First-principles data

When a two-dimensional crystal of WMoS₂Se₂ (space group Pm, no. 6) (1 ML) is calculated with HSE06@PBE, the ionization potential is 5.62 eV.
We ran LAK on GeSb2Te4 (space group R3m) (remark: doubtful: the gap is so narrow that the bands may be crossed or inverted) and found that its theoretical smallest direct gap is 0.071 eV.
We ran PBEsol on the (001) surface of orthorhombic lithium magnesium nitride (10.0 Å slab) and found that its ionization potential is 2.91 eV.
When the (001) surface of Na₄SnS₄ (sodium tetrathiostannate) (space group P4̄2₁c, no. 114) (6.9 Å slab) is calculated with PBEsol, the surface energy is 0.39 J/m².
As measured, Fe2O3 (haematite, R-3c) has a mean surface energy of 1.357 J/m² (surface free energy in vacuo). When the (0001) surface of Fe₂O₃ (ferric oxide) (space group R3̄c, no. 167) (8.9 Å slab) is calculated with CHGNet 0.3.0 (machine-learned potential), the surface energy is 0.76 J/m².
When Cs2SnI6 (Fm-3m) is measured, the ionisation energy is 5.92 eV (approximate value, X-ray photoelectron spectroscopy). When the (111) surface of vacancy-ordered double perovskite cesium tin(IV) iodide (13.9 Å slab) is calculated with PBE, the ionization potential is 5.72 eV.
When substitutional P on the As site (next to 1 Ga and 3 In) in In₅GaN₃As₃ (space group P31m, no. 157) (1 of 9 replaced) is calculated with LDA, the density of states within about 0.4 eV of the Fermi level is 0.214 states/eV per atom.
We ran SevenNet-l3i5+D3(BJ) (machine-learned potential) on Cs₃Rb₅O₄ (space group Cm, no. 8) and found that its energy of formation is -1.05 eV per atom.